Calculated properties

Hf2S3Se, sheet, +1.5% uniaxial strain in its plane, at right angles to a shortest lattice vector | RPBE | electron affinity 4.94 eV